We ran r2SCAN with HSE06 band edges on a lithium-on-cadmium substitution in cubic Cd3BeS4 in P-43m, #215 and found that its number of unpaired electrons (q = +1) is 0.00, its number of unpaired electrons (q = 0) is 1 and its number of unpaired electrons (q = -1) is 0.00.
We ran r2SCAN with HSE06 band edges on a phosphorus-on-silicon substitution in baghdadite (Ca3ZrSi2O9) (at (0.4, 0.14, 0.81) on a 4e lattice site) (remark: further charges may be stable) and found that its number of unpaired electrons (q = +1) is 0.00, its number of unpaired electrons (q = 0) is 1 and its number of unpaired electrons (q = -1) is 0.00.
We ran r2SCAN with HSE06 band edges on a missing oxygen atom in monoclinic CaGeSiO5 in C2/c, #15 (8f site at (0.19, 0.43, 0.91)) and found that its number of unpaired electrons (q = +2) is 0.00, its number of unpaired electrons (q = 0) is 0.00, its number of unpaired electrons (q = -1) is 1 and its number of unpaired electrons (q = -2) is 0.00.
We ran r2SCAN+rVV10 with HSE06 band edges on an arsenic-on-aluminum antisite in tetragonal Al2SbAs in P-4m2, #115 and found that its number of unpaired electrons (q = +2) is 0.00, its number of unpaired electrons (q = +1) is 1 and its number of unpaired electrons (q = 0) is 0.00.
We ran r2SCAN with HSE06 band edges on a nitrogen-on-oxygen substitution in tetragonal Sr3Sc2O6 in I4/mmm, #139 (at (0, 0, 0.3) on a 4e lattice site) (remark: further charges may be stable) and found that its number of unpaired electrons (q = +2) is 1, its number of unpaired electrons (q = 0) is 1 and its number of unpaired electrons (q = -1) is 0.00.
We ran r2SCAN+rVV10 with HSE06 band edges on a bromine-on-sulfur substitution in orthorhombic AuAsS in Pca2_1, #29 and found that its number of unpaired electrons (q = +1) is 0.00, its number of unpaired electrons (q = 0) is 1 and its number of unpaired electrons (q = -1) is 0.00.
When a missing barium atom in tetragonal Ba2CaWO6 in I4/m, #87 is calculated with r2SCAN with HSE06 band edges (remark: further charges may be stable), the number of unpaired electrons (q = +2) is 0.00, the number of unpaired electrons (q = -1) is 1 and the number of unpaired electrons (q = -2) is 0.00.
We ran r2SCAN with HSE06 band edges on an antimony-on-tin substitution in tetragonal MgSnP2 in I-42d, #122 and found that its number of unpaired electrons (q = +1) is 0.00, its number of unpaired electrons (q = 0) is 1 and its number of unpaired electrons (q = -1) is 0.00.
When a missing strontium atom in hexagonal SrBe3O4 in P-62c, #190 is calculated with r2SCAN with HSE06 band edges (remark: further charges may be stable), the number of unpaired electrons (q = -1) is 1 and the number of unpaired electrons (q = -2) is 0.00.
When a missing phosphorus atom in tetragonal Cu4SiP8 in I4_1/a, #88 (16f site at (0.15, 0.48, 0.1)) is calculated with r2SCAN with HSE06 band edges (remark: further charges may be stable), the number of unpaired electrons (q = 0) is 1, the number of unpaired electrons (q = -1) is 0.00, the number of unpaired electrons (q = -2) is 1 and the number of unpaired electrons (q = -3) is 0.00.
We ran r2SCAN with HSE06 band edges on a lanthanum-on-barium substitution in rhombohedral Ba2SrTeO6 in R-3, #148 and found that its number of unpaired electrons (q = +1) is 0.00, its number of unpaired electrons (q = 0) is 1 and its number of unpaired electrons (q = -1) is 0.00.
When Li on Sr's site in Sr2TiO(PO4)2 in Cc (site 4a at 0 0.38 0.5) is calculated with r2SCAN with HSE06 band edges (remark: further charges may be stable), the number of unpaired electrons (q = 0) is 1 and the number of unpaired electrons (q = -1) is 0.00.
When a manganese-on-thorium substitution in tetragonal ThNI in P4/nmm, #129 is calculated with r2SCAN+rVV10 with HSE06 band edges (remark: further charges may be stable), the number of unpaired electrons (q = +1) is 2, the number of unpaired electrons (q = 0) is 3, the number of unpaired electrons (q = -1) is 4 and the number of unpaired electrons (q = -2) is 5.
When In on Mo's site in In6MoO12 in R-3 is calculated with r2SCAN with HSE06 band edges (remark: further charges may be stable), the number of unpaired electrons (q = 0) is 1, the number of unpaired electrons (q = -2) is 1 and the number of unpaired electrons (q = -3) is 0.00.
When an aluminum-on-calcium antisite in monoclinic Ca3Al2As4 in C2/c, #15 (at (0, 0.1, 0.25) on a 4e lattice site) is calculated with r2SCAN with HSE06 band edges, the number of unpaired electrons (q = +1) is 0.00, the number of unpaired electrons (q = 0) is 1 and the number of unpaired electrons (q = -1) is 0.00.
When Na on Cs's site in Cs2SO4 in Pnma (site 4c at 0.01 0.25 0.2) is calculated with r2SCAN with HSE06 band edges, the number of unpaired electrons (q = +1) is 1, the number of unpaired electrons (q = 0) is 0.00 and the number of unpaired electrons (q = -1) is 1.